Computed values

crystal	space group	case	functional	remark	result
adsorbed S atom on NiAl(110) with mixed Al–Ni termination	-	1.4 S/nm², most stable site	RPBE on rescaled rev-vdW-DF2 geometries	the same calculation in rev-vdW-DF2 missed its lab check on pure metals	energy change on adsorbing one sulfur atom from gaseous H2S, leaving H2 in the gas phase (negative if energy is released) -1.25 eV
anatase TiO2 with 2 V for Ti and 2 N for O in 8 formula units	-	lowest arrangement found, stress-free, space group P21, the ideal anatase cell's axes a ≤ b	DFT (PBEsol)	not checked against measurements; the cell is polar, so this may be a frozen ferroelectric's response; includes local shifts around the defects	P_ionic from formal oxidation states 10.7 μC/cm²
RuCp2 adsorbed on chlorinated rutile TiO2(110), with 2.6 terminal Cl and 2.6 bridging Cl per nm²	-	non-dissociative adsorption, θ = 0.87 nm⁻²	r²SCAN+rVV10	the gap nearly closes, so it's sensitive to the cell and method	net Bader charge of the adsorbate 0.16 e; adsorption-induced vacuum level shift -0.85 eV
ScAl	Pm-3m	H hopping between interstitial positions, highest-energy TS for 3D migration, H coordination: 2 Sc + 1 Al	r2SCAN meta-GGA	-	net Bader charge of hydrogen -0.94 e; Bader atomic volume of hydrogen 6.9 Å3
Si-substituted anatase TiO2 (1 Si on Ti sites per 8 formula units)	-	-2% biaxially strained (001) film, P-42m structure, axes as in the parent anatase cell, taking a ≤ b	PBEsol on r²SCAN+rVV10 geometries	not checked against measurements; its symmetry isn't settled	mean Born effective charge Z*aa of Ti 6.26 e; average Born dynamical charge of Ti along b 6.26 e; mean titanium Born dynamical charge along c 5.40 e; mean Born effective charge Z*aa of Si 4.84 e; average Born dynamical charge of Si along b 4.84 e; mean silicon Born dynamical charge along c 4.49 e
[Ti(H3SiO4)(OH)5]2- in aqueous media	-	octahedral, singlet, ligand bound by 1 O, protonated at O ×3; ligand, in any protonation state: silicate	B3LYP-D4/C-PCM with no outer waters	-	Ti–O(ligand) distance 1.979 Å; shortest bond distance r(Ti–OH) 1.932 Å; longest Ti–OH bond length 2.016 Å
aqueous-phase Si–O bond scission in the SiO2 cluster model SiF3-OSiH3 by HF in the presence of HCl	-	associative mechanism, 3 additional explicit waters, preformed etchant complex at 1 mol/L	ωB97M-V/C-PCM//B3LYP-D4	this method missed its lab check	Gibbs free energy of the reactant complex relative to the separated reactants at 25 °C 32.1 kJ mol⁻¹; activation free energy ΔG‡ from the isolated reactants to TS1 at 25 °C (H transfer with formation of the Si-F bond) 48.0 kJ mol⁻¹; G_rel of the 1st intermediate (adduct, T = 25 °C, referenced to separated reactants) 42.8 kJ mol⁻¹; relative Gibbs energy of the adduct INT2 (25 °C, separated reactants as zero) 41.5 kJ mol⁻¹; Int3 adduct free energy vs. free reactants (25 °C) 28.0 kJ mol⁻¹; G(TS4) − G(separated reactants) for Si–O cleavage with H transfer at 25 °C 62.2 kJ mol⁻¹
gas-phase dissociation SiCl4(PMe3) → SiCl4 + PMe3	-	-	PBE0-D3(BJ)//ωB97X-D3(BJ)	not checked against measurements	0 K bond dissociation energy 0.34 eV
clean (111) surface of copper	-	reaction HfCl4 → HfCl3* + Cl* at a full inhibitor layer of butyl(dimethylamino)dimethylsilane (bound by SiMe2(nBu)(NMe2) → SiC8H20N* + ½ H2; 1.3 per nm²), in-plane cell area 1.48 nm², pressure of the gas 10 Pa	transition-state theory on r²SCAN+rVV10	not checked against measurements; from a constrained structure, not a true saddle; the product can fall back, so it assumes a further step that takes 1 s; the top may be a constrained point on the way into the layer; with estimated vibrations	log10(net TOF / s⁻¹) at 150 °C, without competing reactions -1.5; log10(net TOF / s⁻¹) at 250 °C, without competing reactions -3.6; log10(net TOF / s⁻¹) at 350 °C, without competing reactions -4.9
bare monoclinic HfO2(001)	-	W atom (in F5W; bonded to 5 F, and to O of the surface) of reacted WF6 (split into F5OW (with O from the slab, on Hf) and F (on Hf)), coverage 0.95 per nm²	r²SCAN on r²SCAN+rVV10 geometries	the surface is metastable, as it has a lower form; other products may be lower; less sure, as electrons probably drifted into a level that the hole pulls down	W Bader charge (core-hole state, incl. hole charge) 3.00 e; gain in QTAIM electron population of the adsorbate due to the core hole (exaggerates the charge transfer) 0.85
amorphous-phase Ga2O3	-	O atom (bonded to 3 Ga; 3.51 Å from the defect) at an O vacancy holding one H (charge -1; as H on metal; the missing O was bonded to 4 Ga; nearest metals Ga at 1.2 Å, Ga at 1.5 Å, Ga at 3.2 Å, Ga at 3.4 Å and Ga at 3.4 Å)	LAK on r²SCAN geometries	such values missed their lab check; a learned potential made the glass; metals trap two of the electrons, and in HSE06 such forms are almost never as stable as charge +1	C_Q(¹⁷O) 3.81 MHz
hydroxylated α-cristobalite SiO2(101) (single silanols, 4.9 OH/nm²)	-	C atom (in C12H34N4Zr; bonded to 3 H and C; C-C 1.53 Å; one of 3 alike) of reacted Zr(NEtMe)4 (turned into C12H34N4Zr (with H2 from the slab, on O)), areal coverage of 0.61 per square nanometer	PBEsol ΔSCF on r²SCAN+rVV10 geometries	its lab check passed, but had no case like this; other products may be lower	carbon 1s ionisation energy referred to the adsorbate-free surface's vacuum level after calibration against a single measured line 291.05 eV
gas-phase dissociative ionization e⁻ + BMe2(AsH3) → BMe2⁺ + AsH3 + 2 e⁻	-	-	PBE0-D3(BJ)//ωB97X-D3(BJ)	not checked against measurements; the neutral has a lower form	thermochemical threshold at 0 K 6.70 eV
zinc blende AlN co-doped with 25% Ca and 25% Hf on the cation sites	-	no applied stress, one SQS realization with cell contents Al24Ca12Hf12N48	HSE06 on r²SCAN+rVV10 geometries	not checked against measurements	energy relative to the wurtzite phase 145.0 meV per formula unit
amorphous Al2O3 film surface with an areal OH density of 7.2/nm²	-	phenylphosphonic acid adsorbed, in-plane cell area 1.11 nm², pressure of the gas 10 Pa	transition-state theory on r²SCAN+rVV10	not checked against measurements; includes a surface proton's move; one patch of a glass that a learned potential made; the slab has a lower form	log10 of the fractional coverage of physisorbed or chemisorbed intact molecules in equilibrium with the gas at 250 °C, not counting reactions 0.0
InGaZnO4	P2/m	P substituting for O, Ga and Zn ordered in rows, charge 0, spin 1/2, on the O site with 2 Ga and 2 Zn at a mean 2.03 Å, about Cs symmetry, nucleus: O with 2 Ga at 1.86 to 1.87 Å and 1 Zn at 2.04 Å, 2.96 Å from the atom with the most spin	r²SCAN on HSE06 geometries	this charge is never the stable one; in a test radical the isotropic part was over 25% off the all-electron value	¹⁷O hyperfine coupling (Axx + Ayy + Azz)/3 -31.7 MHz; ¹⁷O axial hyperfine parameter b with A∥ = a + 2b -6.77 MHz
Ti3SiC2	P63/mmc	no grain boundaries, completely diffuse surface scattering, orientation average	PBEsol + a Boltzmann size-effect model	not checked against measurements; its bulk resistivity comes from a calculation that missed its lab check	square-wire resistivity at 295 K and 5 nm linewidth 47.3 μΩ·cm; square-wire resistivity at 295 K and 10 nm linewidth 31.3 μΩ·cm; square-wire resistivity at 295 K and 20 nm linewidth 23.2 μΩ·cm; square-wire resistivity at 295 K and 50 nm linewidth 18.5 μΩ·cm
clean (001) surface of C54-TiSi2	-	reaction HfCl4 → HfCl3* + Cl* at a full inhibitor layer of butylphosphonic acid (bound by BuPO3H2 → PC4H10O3* + H*; 3.8 per nm²), less one molecule per cell,, A = 1.57 nm² per cell	rev-vdW-DF2//r²SCAN+rVV10	not checked against measurements; other bonds change too; the slab has a lower form	adsorbed-product state energy with respect to the isolated reactants -1.42 eV
4H-SiC	-	C on the Si site adjacent to a Si-site vacancy, 4H polytype, charge -2, spin 1, on the hexagonal site of Si and the quasi-cubic site of Si, about C1 symmetry, nucleus: C with 3 Si at 1.80 to 1.81 Å, 3.39 Å from the atom with the most spin	r²SCAN on HSE06 geometries	-	net unpaired spin inside the atomic Voronoi polyhedron 0.320 electrons
β-Si3N4	-	N-site vacancy, charge -3, on the N site with 3 Si at 1.73 to 1.74 Å, atom: N with 3 Si at 1.67 to 1.87 Å, 3.0 Å from the defect	PBEsol ΔSCF on r²SCAN geometries	such values missed their lab check	N 1s XPS chemical shift vs. the equivalent site in the defect-free crystal -2.43 eV; ΔEB(N 1s) relative to the perfect-crystal N site average -2.33 eV
CH3CH2OH + F → CH3CH2O + HF reaction with all species adsorbed on Mo(110)	-	-	optB88-vdW//rev-vdW-DF2	the same calculation in rev-vdW-DF2 missed its lab check; a lower minimum lies just before the saddle	activation energy relative to the separately adsorbed reactants 0.42 eV
Hf2Ag	I4/mmm	at the r2SCAN equilibrium geometry	DFT (PBEsol)	-	G/A (ballistic) across (001) 0.379 ×10¹⁵ S/m²; G/A (ballistic) across (100) 0.390 ×10¹⁵ S/m²; G/A (ballistic) across (110) 0.371 ×10¹⁵ S/m²; G/A (ballistic) across (101) 0.385 ×10¹⁵ S/m²; G/A (ballistic) across (111) 0.377 ×10¹⁵ S/m²
3-atom Rh cluster on TiN(111), with a full layer of O in the places of the next N, and H on one O in three	-	most stable three-dimensional or standing geometry	r²SCAN+rVV10	an idealized termination	minimum Rh-Rh interatomic distance in the cluster 2.35 Å; shortest distance to a surface O atom 2.09 Å; net Bader charge of the cluster 0.23 e; cluster-projected net spin moment, Hirshfeld scheme 4.8 μ_B; cluster/support interaction energy with the isolated cluster kept at its adsorbed geometry (positive for attraction) 2.33 eV
gaseous Hf(NH2)	-	name: amidohafnium	ωB97M-V//ωB97X-D3(BJ)	-	GS spin multiplicity 2